Formula	System	Method	Remark	Result
the reaction Ru(CH2CHCHCH2)(CO)3* → Ru(CH2CHCHCH)(CO)3* + H* on Ru(0001) precovered with 10.1 H per nm²	1.59 nm² cell	rev-vdW-DF2	this method missed its lab check on clean surfaces' barriers; the search may have missed a lower arrangement of the layer	energy of the transition state relative to the gas-phase reactant -2.85 eV; energy of the transition state less that on the clean surface, both relative to the gas 1.08 eV
the reaction Si3H8* → SiH3SiHSiH3* + H* on Ru/Si-terminated CsCl-type RuSi(110) precovered with 7.2 Cl per nm²	0.97 nm² cell	rev-vdW-DF2	this method missed its lab check on clean surfaces' barriers; the barrier may be too high, as the path starts above the reactants' lowest state; the surface itself rearranges; any barrier to entering the layer is left out	energy of the transition state relative to the gas-phase reactant -1.24 eV